DFT results

GaN in P6_3mc, no. 186, 1/3[2-1-10](0001) slip, shuffle set by PBEsol on r²SCAN geometries (remark: not checked against measurements) -> unstable stacking energy, atoms relaxed only perpendicular to the fault plane 2374 mJ/m²
hydroxylated (-111) face of monoclinic-phase HfO2 with singly coordinated OH at 2.3 nm⁻² and bridging OH at 2.3 nm⁻², band of the skeletal bend at C bonded to C and three F (mixed with the skeletal bend at C bonded to C and two O; the highest in wavenumber of 4 such; one mode per cell) at the reacting site after the step OH* + CF3COOH → O2CCF3* + H2O, 1.3 nm² supercell by rev-vdW-DF2 (remark: not checked against measurements; the product may have lower forms) -> infrared intensity per cell for polarization perpendicular to the surface 28 km/mol
wurtzite AlN with Sr on 4.17% of the cation sites and Sn on 4.17% of the cation sites, stress-free, one quasi-random Al44Sr2Sn2N48 cell, single domain by LDA (remark: the same calculation in r2SCAN+rVV10 missed its lab check) -> piezoelectric charge coefficient (d33) 6.9 pm/V, piezoelectric charge coefficient (d31) -2.8 pm/V, piezoelectric charge coefficient (d15) -4.1 pm/V, effective piezoelectric coefficient d33,f of a clamped film along c 4.99 pm/V
HF-induced Si-Si cleavage of the SiGe model cluster SiH2(OH)-Si(GeH3)3 in water, 3 additional explicit H₂O, etchant at 1 mol L⁻¹, associative reaction path by ωB97M-V/C-PCM//B3LYP-D4 (remark: this method missed its lab check) -> ΔGPC relative to isolated reactants (T = 25 °C) -80.2 kJ mol⁻¹
InGaZnO4 (amorphous, bare surface), Ta atom (bonded to 5 Cl, and to O of the surface) of intact adsorbed TaCl5, surface concentration Γ = 0.86 nm⁻² by HSE06 ΔSCF on r²SCAN+rVV10 geometries (remark: its lab check passed, but had no case like this; one small patch, and a learned potential made the glass; partly dissociated, with a bond stretched by over 18%; its calibration, in a metal, may not carry over; a bond of the surface opens; less sure, as electrons probably drifted into a level that the hole pulls down; less sure for a transition metal in a compound) -> Ta 4f7/2 core ionization energy (relative to the vacuum level of the surface with no adsorbate, calibrated using one experimental peak) 32.86 eV
the gas-phase protolysis Zn(C2H5)2 + N2H4 → Zn(NH2NH)(C2H5) + C2H6 by PW6B95-D3(BJ)//ωB97X-D3(BJ) (remark: the same calculation in ωB97M-V missed its lab check on activation energies) -> 298 K activation enthalpy for the singlet channel measured from the separated-reactant asymptote 97.2 kJ mol⁻¹
monoclinic (P21/c) Hf0.5Zr0.5O2 with Si on 6.25% of the cation sites, stress-free, one quasi-random Hf15Zr15Si2O64 cell by HSE06 on r²SCAN+rVV10 geometries (remark: not checked against measurements) -> total energy difference with respect to the polar Pca2_1 polymorph -60.5 meV per formula unit
CuAu-type LiBi, at the r2SCAN equilibrium geometry by LAK + Boltzmann transport with a constant relaxation time (remark: the same calculation in r2SCAN missed its lab check on Hall coefficients for a constant mean free path; a component's sign depends on the scattering that is assumed; so anisotropic that a polycrystal's value can lie far from the mean) -> ordinary low-field Hall coefficient RH for B ∥ a at 295 K (negative for electrons) 0.688 ×10⁻¹⁰ m³/C, low-field ordinary Hall coefficient RH at 295 K for B ∥ c -0.250 ×10⁻¹⁰ m³/C, orientationally averaged weak-field ordinary Hall coefficient at 295 K 0.375 ×10⁻¹⁰ m³/C
reaction GaHBr2(g) + e⁻ → GaBr2⁺(g) + H⁻(g) + e⁻ by ωB97M-V//ωB97X-D3(BJ) (remark: not checked against measurements) -> thermochemical threshold at 0 K 10.23 eV
surface reaction CH2C* + O* ⟶ CHC* + OH* on the Ni(111) slab by rev-vdW-DF2 (remark: not checked against measurements) -> energy change of the surface reaction, each species adsorbed on its own 0.19 eV
4H-SiC (P63mc) with N on 0.781% of the C sites (3.8×10²⁰ cm⁻³), periodic array of neutral dopants, site beside 4 Si (hexagonal), at the undoped r2SCAN lattice, site symmetry 3m, no spin-orbit coupling by LAK on r²SCAN geometries (remark: not checked against measurements; another form is close in energy, and other methods may prefer it) -> rigid-band EF − E_CBM of the pure host at equal electron concentration 0.207 eV, g(EF) of the undoped host in the rigid-band model at equal electron concentration 4e+21 per eV per cm³
gas-phase reaction ZrH4 + H2O → ZrH3(OH) + H2 by ωB97M-V//PBE0-D3(BJ) (remark: not checked against measurements; the reactants first form a complex; the barrier from the reactants' complex may be much higher) -> ΔH‡ (298 K), one step, relative to separated reactants -53.8 kJ mol⁻¹, Gibbs free energy of activation at 298 K and 1 bar (one step, relative to separated reactants) -18 kJ mol⁻¹, Gibbs free energy of activation at 500 K and 1 bar (one step, relative to separated reactants) 6 kJ mol⁻¹, Gibbs free energy of activation at 700 K and 1 bar (one step, relative to separated reactants) 31 kJ mol⁻¹